the gas-phase dissociation InH(OEt)⁺ → InH + OEt⁺ (rearranged) was studied in ωB97M-V//ωB97X-D3(BJ) (remark: not checked against measurements), where its energy change on dissociation at 0 K equals 1.27 eV.

the gas-phase reaction Te(SiMe3)2 + NH3 → Te(SiMe3)(NH2) + SiHMe3 was studied in CCSD(T)//PBE0-D3(BJ) (remark: not checked against measurements), where its 298 K reaction enthalpy equals 135.7 kJ mol⁻¹.